Calculated properties

Formula  Symmetry  Method  Elastic tensor component C33 [GPa]  Elastic tensor component C44 [GPa]  VRH Poisson's ratio  Speed of sound (longitudinal, polycrystalline) [km s⁻¹]  Speed of sound (shear waves, polycrystal) [km s⁻¹]  θD from elastic constants [K]
Fe2Si2Zr  I4/mmm  DFT-PBEsol  292.4  107.2  0.295  7.108  3.832  535.9